DFT results

Calculations on NbSSe3W (space group P3m1, no. 156) (+2% equibiaxial strain in (0001), other strain components zero) with r²SCAN+D3(BJ) yield a mean distance to the closest neighbouring atom of 2.536 Å, a smallest first-neighbour distance of niobium of 2.473 Å and a longest Nb bond length in the first coordination shell of 2.605 Å.
Calculations on Al2IrPt (space group P4/mmm, no. 123) (in the unit cell of CoPtAl2) with PBEsol yield a mean distance to the closest neighbouring atom of 2.551 Å and a ⟨dNN⟩ (Ir site, 8-fold coordination) of 2.548 Å.
With PBEsol, we obtain for MgS2Se2Zn3 (space group P3m1, no. 156) (+3% strain along [1-100], no Poisson relaxation) a mean distance to the closest neighbouring atom of 2.410 Å, a smallest first-neighbour distance of sulfur of 2.340 Å and a longest S bond length in the first coordination shell of 2.468 Å.
Calculations on AlN4ScY2 (space group R3m, no. 160) (sheared by +3% between the [1-100] and [11-20] axes) with PBEsol yield a mean distance to the closest neighbouring atom of 2.243 Å, a smallest first-neighbour distance of aluminum of 2.128 Å and a longest Al bond length in the first coordination shell of 2.248 Å.
Calculations on CrGe2La (space group Cmcm, no. 63) (sheared by +2.25% between the [100] and [001] axes) with PBEsol yield a mean distance to the closest neighbouring atom of 2.663 Å, a smallest first-neighbour distance of chromium of 2.449 Å and a longest Cr bond length in the first coordination shell of 2.479 Å.
With PBE, we obtain for ordered Hg0.5Cd0.5Te (space group P63mc, no. 186) (in the unit cell of HgZnTe2) a mean distance to the closest neighbouring atom of 2.777 Å and a ⟨dNN⟩ (Cd site, 4-fold coordination) of 2.774 Å.
With PBEsol, we obtain for GeSi3Sn2 (space group Imm2, no. 44) (+3% strain along [010], no Poisson relaxation) a mean distance to the closest neighbouring atom of 2.490 Å, a smallest first-neighbour distance of silicon of 2.416 Å and a longest Si bond length in the first coordination shell of 2.601 Å.
Calculations on BiNaS2 (space group R-3m, no. 166) (+2.25% equibiaxial strain in (0001), other strain components zero) with PBEsol yield a mean distance to the closest neighbouring atom of 2.875 Å, a smallest first-neighbour distance of sodium of 2.966 Å and a longest Na bond length in the first coordination shell of 2.966 Å.
With PBEsol, we obtain for B2 FeRh (space group Pm-3m, no. 221) (-4.5% equibiaxial strain in (001), other strain components zero) a mean distance to the closest neighbouring atom of 2.491 Å, a smallest first-neighbour distance of rhodium of 2.491 Å and a longest Rh bond length in the first coordination shell of 2.491 Å.
Calculations on Al2AsGaSb2 (space group Imm2, no. 44) (+1.5% equibiaxial strain in (001), other strain components zero) with r2SCAN yield a mean distance to the closest neighbouring atom of 2.561 Å, a smallest first-neighbour distance of gallium of 2.558 Å and a longest Ga bond length in the first coordination shell of 2.677 Å.
With PBE, we obtain for a sheet of C (+1% in-plane uniaxial strain perpendicular to the shortest lattice vector) (remark: doubtful: the k-mesh, or the interpolation on it, may be too coarse) a mean distance to the closest neighbouring atom of 1.424 Å, a smallest first-neighbour distance of carbon of 1.424 Å, a longest C bond length in the first coordination shell of 1.438 Å and an in-plane transverse strain of -0.274 %.
With PBEsol, we obtain for Cd2HgS3 (space group Imm2, no. 44) (-2.25% equibiaxial strain in (001), other strain components zero) a mean distance to the closest neighbouring atom of 2.487 Å, a smallest first-neighbour distance of cadmium of 2.483 Å and a longest Cd bond length in the first coordination shell of 2.485 Å.
Calculations on a sheet of NbS2Se2W (under an in-plane biaxial strain of -0.8%) with PBE yield a mean distance to the closest neighbouring atom of 2.469 Å, a thickness d from the bottommost to the topmost atom of 3.276 Å, a smallest first-neighbour distance of selenium of 2.553 Å and a longest Se bond length in the first coordination shell of 2.607 Å.
With PBEsol, we obtain for 3R-CuO2Rh (+3% equibiaxial strain in (0001), other strain components zero) a mean distance to the closest neighbouring atom of 1.906 Å, a smallest first-neighbour distance of rhodium of 2.070 Å and a longest Rh bond length in the first coordination shell of 2.070 Å.
With PBEsol, we obtain for As3BiMg6 (space group R-3m, no. 166) (+1.5% equibiaxial strain in (0001), other strain components zero) a mean distance to the closest neighbouring atom of 2.711 Å, a smallest first-neighbour distance of bismuth of 2.960 Å and a longest Bi bond length in the first coordination shell of 2.960 Å.
Calculations on AsIMg2 (space group P3m1, no. 156) (-2.25% equibiaxial strain in (10-10), other strain components zero) with PBEsol yield a mean distance to the closest neighbouring atom of 2.648 Å, a smallest first-neighbour distance of iodine of 2.769 Å and a longest I bond length in the first coordination shell of 3.036 Å.
With r2SCAN, we obtain for HfTi3N4 (space group Cmmm) (+2.25% shear strain between [100] and [010]) a mean distance to the closest neighbouring atom of 2.143 Å, a smallest first-neighbour distance of titanium of 2.126 Å and a longest Ti bond length in the first coordination shell of 2.162 Å.
Calculations on Ag2CuSn (space group Pmn21, no. 31) (sheared by +4.5% between the [001] and [100] axes) with PBEsol yield a mean distance to the closest neighbouring atom of 2.779 Å, a smallest first-neighbour distance of tin of 2.769 Å and a longest Sn bond length in the first coordination shell of 2.971 Å.
With PBE+D3(BJ), we obtain for Mo2SbTe3 (space group P3m1, no. 156) (in the unit cell of Bi2SbTe3) a mean distance to the closest neighbouring atom of 2.798 Å and a d_avg (Mo site to first-shell neighbours) of 2.778 Å.
With r2SCAN, we obtain for barium monoferrite (BaFe2S4) (space group I4/m) (+2.4% biaxial strain in the (001) plane, other dimensions held) a mean distance to the closest neighbouring atom of 2.385 Å, a smallest first-neighbour distance of barium of 3.351 Å and a longest Ba bond length in the first coordination shell of 4.181 Å.
With PBE, we obtain for Li2NbO6Ta (space group R3, no. 146) (+1.5% equibiaxial strain in (11-20), other strain components zero) a mean distance to the closest neighbouring atom of 1.944 Å, a smallest first-neighbour distance of tantalum of 1.905 Å and a longest Ta bond length in the first coordination shell of 2.159 Å.
With PBE, we obtain for AgCuO8Sr4 (space group C2/m, no. 12) (-4.5% equibiaxial strain in (001), other strain components zero) a mean distance to the closest neighbouring atom of 2.043 Å, a smallest first-neighbour distance of oxygen of 1.899 Å and a longest O bond length in the first coordination shell of 2.052 Å.
With PBEsol, we obtain for Fe3Pt (space group P4/mmm, no. 123) (in the unit cell of Fe3Co) a mean distance to the closest neighbouring atom of 2.425 Å and a ⟨dNN⟩ (Pt site, 8-fold coordination) of 2.425 Å.
With PBE, we obtain for Zr3TiN4 (space group P4/mmm) (+1.5% biaxial strain in the (001) plane, other dimensions held) a mean distance to the closest neighbouring atom of 2.215 Å, a smallest first-neighbour distance of nitrogen of 2.182 Å and a longest N bond length in the first coordination shell of 2.335 Å.
Calculations on BaCaO6Ti2 (space group P4/mmm, no. 123) (in the unit cell of SrCaTi2O6) with PBE yield a mean distance to the closest neighbouring atom of 2.097 Å and a ⟨dNN⟩ (Ba site, 12-fold coordination) of 2.814 Å.
Calculations on In5P4As (space group Imm2) (+3% uniaxial strain along [010], other dimensions held) with PBE yield a mean distance to the closest neighbouring atom of 2.611 Å, a smallest first-neighbour distance of phosphorus of 2.602 Å and a longest P bond length in the first coordination shell of 2.624 Å.
Calculations on Ga2IN (space group P-6m2, no. 187) (in the unit cell of Ga2NBr) with r²SCAN+rVV10 yield a mean distance to the closest neighbouring atom of 2.405 Å and a ⟨dNN⟩ (I site, 3-fold coordination) of 3.116 Å.
With PBE, we obtain for NbO8TaY2 (space group P2, no. 3) (+3% strain along [010], no Poisson relaxation) a mean distance to the closest neighbouring atom of 1.989 Å, a smallest first-neighbour distance of niobium of 1.868 Å and a longest Nb bond length in the first coordination shell of 2.005 Å.
Calculations on LaTaO4 (space group P-4m2) (on the lattice of LuTaO4) with PBEsol yield a mean distance to the closest neighbouring atom of 2.137 Å.
Calculations on N2S2SiV2 (space group P-6m2, no. 187) (-2.4% equibiaxial strain in (0001), other strain components zero) with PBE yield a mean distance to the closest neighbouring atom of 2.049 Å, a smallest first-neighbour distance of nitrogen of 1.702 Å and a longest N bond length in the first coordination shell of 2.134 Å.
Calculations on AlBiO3 (space group R3m, no. 160) (in the unit cell of BiScO3) with PBEsol yield a mean distance to the closest neighbouring atom of 1.922 Å and a ⟨dNN⟩ (Al site, 6-fold coordination) of 2.128 Å.
With PBE, we obtain for OSeSr2 (space group R-3m, no. 166) (in the unit cell of Sr2OTe) a mean distance to the closest neighbouring atom of 2.916 Å and a ⟨dNN⟩ (Se site, 6-fold coordination) of 3.142 Å.